Computed values

Pbca HfO2(010) on P-421m BaSe3(001) | r2SCAN+rVV10 with HSE06 band edges | valence-band edge of the film above that of the substrate: -2.22 eV | conduction-band edge of the film above that of the substrate: 1.93 eV
P63/mmc MoSe2(0001) on R-3 CrGeTe3(0001) | r2SCAN+rVV10 with HSE06 band edges | valence-band edge of the film above that of the substrate: -0.323 eV
MgMoN2(10-10)/InGa3N4(010) [wurtzite (11-20)] stack | r2SCAN+rVV10 with HSE06 band edges | valence-band edge of the film above that of the substrate: 1.89 eV | conduction-band edge of the film above that of the substrate: 0.985 eV
NdRhO3(100)/Si(110) stack | r2SCAN+rVV10 with HSE06 band edges (remark: 4f levels left out) | valence-band edge of the film above that of the substrate: -1.16 eV | conduction-band edge of the film above that of the substrate: -0.0112 eV
AlAs(110)/Sb2AsS2(20-1) stack | r2SCAN+rVV10 with HSE06 band edges | valence-band edge of the film above that of the substrate: -0.428 eV | conduction-band edge of the film above that of the substrate: 0.945 eV
Cu2ZnSnSe4(100)/GaAs(100) stack | r2SCAN+rVV10 with HSE06 band edges | valence-band edge of the film above that of the substrate: -0.00329 eV | conduction-band edge of the film above that of the substrate: -0.546 eV
hexagonal CdS(11-20)/ZnCN2(110) stack | r2SCAN+rVV10 with HSE06 band edges | valence-band edge of the film above that of the substrate: 0.634 eV | conduction-band edge of the film above that of the substrate: -2.09 eV
Cu2CdSnTe4(001)/ZnTe(100) stack | r2SCAN+rVV10 with HSE06 band edges | valence-band edge of the film above that of the substrate: -0.190 eV | conduction-band edge of the film above that of the substrate: -1.71 eV